Computed values

Compound, Space group, System, Theory, out-of-plane strain normal to (0001) [%]
GaAlN2, P3m1, "(0001) biaxial strain, ε = -0.5%", DFT-PBEsol, 0.261
PtSeS, P3m1, "(0001) biaxial strain, ε = -1.5%", r2SCAN+D3(BJ), 3.273
InGa2AlO6, R3, "(0001) biaxial strain, ε = -0.5%", DFT-PBE, 0.356
MgTi4O8, R-3m, "(0001) biaxial strain, ε = -1.6%", DFT-r2SCAN, 1.125
zirconium(III) nitride, P6_3/mmc, "(0001) biaxial strain, ε = -1.6%", DFT-PBEsol, 0.861
Ti8C5, R-3m, "(0001) biaxial strain, ε = -3.6%", DFT-PBE, 2.009
Ba3BPO3, P6_3/mmc, "(0001) biaxial strain, ε = +1%", DFT-PBEsol, -0.826
Mo3IrO8, R-3, "(0001) biaxial strain, ε = -0.8%", DFT-PBE, 0.587
TaNb3C3, R3m, +1% biaxial strain in the (0001) plane, DFT-PBE, -0.638
In2Ga2SSe3, P3m1, "(0001) biaxial strain, ε = +2%", PBE+D3(BJ), -1.467
Y2InGaO6, P-6m2, "(0001) biaxial strain, ε = -2%", DFT-PBEsol, 2.266
Ti2TaWN4, P3m1, -1.5% biaxial strain in the (0001) plane, DFT-PBEsol, 0.539
TiMoN2, P6_3/mmc, "(0001) biaxial strain, ε = -1%", DFT-PBE, 0.407
Ga2NAs, P3m1, "(0001) biaxial strain, ε = +1.2%", DFT-PBEsol, -0.580
WMoSe2Te2, P3m1, "(0001) biaxial strain, ε = +3%", rev-vdW-DF2, -1.368
SnSi4, R3m, "(0001) biaxial strain, ε = -1.2%", DFT-PBEsol, 0.649